When ZnPdAgSi2 in C2 is calculated with RPA@r²SCAN, the energy of mixing ΔE_mix (reference states: Pd2ZnSi2 and Ag2ZnSi2, both in space group C2/m) is 2.966 meV per atom.